Calculated properties

PtGeTe [Pca21], (010) surface, 12.6 Å film | PET-MAD-S 1.6 (machine-learned potential) | surface energy per unit area 0.6 J/m2
SnNi2As [Pmmn, no. 59], (0 0 1) facet, 13.0 Å thin film | LDA (remark: doubtful: it includes the strain energy of another functional's geometry) | surface energy per unit area 1.3 J/m2